Simulation summary

- VCo3Pb2F12 (R3, rhombohedral): HSE06 enthalpy of formation -2.54 eV/atom
- ordered Sc2In0.5Ga0.5 (P-6m2, hexagonal): r²SCAN shear elastic modulus 42 GPa, Young's modulus E 106 GPa
- Pb4Pt3Ir (P21/m, monoclinic), (016) surface: r²SCAN vacuum work function 4.18 eV
- Sr2PI (R-3m, rhombohedral), Rb substitutional on Sr: r2SCAN, against HSE06's band edges acceptor level above the VBM 0.77 eV, energy separation between the deepest defect level and the nearest band edge 0.77 eV, acceptor-related photoluminescence band maximum ħω_max 1.26 eV, classical capture barrier height in the configuration coordinate diagram 1.28 eV
- ZnS (zinc monosulfide) (Pa-3, cubic): r2SCAN+rVV10 shear elastic modulus 43 GPa, Young's modulus E 108 GPa; vs experiment: ZnS (F-43m): Young's modulus 74 GPa (polycrystal, CVD, treated at high temperature and pressure); ZnS (sphalerite, F-43m): shear modulus 32.3 GPa
- Au9MgK2 (Pmm2, orthorhombic): PBEsol net magnetic moment μ 0.00 Bohr magnetons per atom
- GaInSeS2 (R-3m, rhombohedral): HSE06+D3 net magnetic moment μ 0.00 Bohr magnetons per atom
- NiFeSb6 (C2/m, monoclinic): r²SCAN enthalpy of formation -0.08 eV/atom
- YFe3Si2 (P6/mmm): r²SCAN B0 138 GPa
- Co4GeP3 (P21/m, monoclinic): r²SCAN enthalpy of formation -0.43 eV/atom
- La3IrC4 (C2/m), (100) surface: r2SCAN+rVV10 vacuum work function 2.83 eV
- SrGe4O9 (P321, trigonal): an estimate of Ce³⁺'s light (r2SCAN+U ΔSCF and a learned potential's force constants, scaled to measurement) estimated Ce³⁺ 5d→4f emission energy 3.81 eV